SevenNet-0 (machine-learned potential) run on ordered Ta0.5Nb0.5As0.5P0.5 (No. 8) finished: lowest optical-branch frequency at the BZ center (negative for an imaginary mode) = 81.72 1/cm
MACE-MPA-0 (machine-learned potential) run on Ni8RhTa2 (No. 12) finished: lowest optical-branch frequency at the BZ center (negative for an imaginary mode) = 99.66 1/cm
rVV10 run on C46H54Si2 (No. 2) finished: lowest optical-branch frequency at the BZ center (negative for an imaginary mode) = 29.65 1/cm
SevenNet-l3i5 (machine-learned potential) run on IrMnMoGe (No. 216) finished: lowest optical-branch frequency at the BZ center (negative for an imaginary mode) = 92.84 1/cm
SevenNet-0 (machine-learned potential) run on Ba2Al2O5 (P4/mmm) finished: lowest optical-branch frequency at the BZ center (negative for an imaginary mode) = 98.88 1/cm
LDA run on CBrN (No. 107) finished: lowest optical-branch frequency at the BZ center (negative for an imaginary mode) = 139.2 1/cm
PET-OMAD-S (machine-learned potential) run on Cu3Hf4 (No. 139) finished: lowest optical-branch frequency at the BZ center (negative for an imaginary mode) = 52.93 1/cm
PBEsol run on AuOsSc2 (No. 123) finished: lowest optical-branch frequency at the BZ center (negative for an imaginary mode) = 85.93 1/cm
PBEsol run on Ni6Fe5Si (No. 12) finished: lowest optical-branch frequency at the BZ center (negative for an imaginary mode) = 117.4 1/cm
rVV10 run on C8H8N2O2 (No. 15), at 4.5 GPa finished: lowest optical-branch frequency at the BZ center (negative for an imaginary mode) = 98.00 1/cm
PBEsol run on W2Ta2C3 (C2/m) finished: lowest optical-branch frequency at the BZ center (negative for an imaginary mode) = 114.3 1/cm
PBEsol run on Rh8Ge (I4/mmm) finished: lowest optical-branch frequency at the BZ center (negative for an imaginary mode) = 115.5 1/cm
SevenNet-l3i5+D3(BJ) (machine-learned potential) run on AlCsSe2 (No. 15) finished: lowest optical-branch frequency at the BZ center (negative for an imaginary mode) = 29.68 1/cm
rVV10 run on C28H22O2S4 (P21/c), at 1 GPa finished: lowest optical-branch frequency at the BZ center (negative for an imaginary mode) = 17.68 1/cm
PBEsol run on LaTiNi (Pnma) finished: lowest optical-branch frequency at the BZ center (negative for an imaginary mode) = 38.47 1/cm
MACE-MPA-0 (machine-learned potential) run on Ga2IrZr5 (No. 139) finished: lowest optical-branch frequency at the BZ center (negative for an imaginary mode) = 54.80 1/cm